Simulation summary

| crystal | symmetry | system | functional | remark | transition level above valence band (+1/0) [eV] | transition level below conduction band (+1/0) [eV] | transition level above valence band (0/-1) [eV] | transition level below conduction band (0/-1) [eV] |
|---|---|---|---|---|---|---|---|---|
| Al7BN8 | Cm | interstitial Ag, an ordered alloy | DD-RSH-CAM | a lower state may be missing; less sure for a partly filled d or f shell; this method missed its lab check | 4.10 | 1.80 | 4.58 | 1.32 |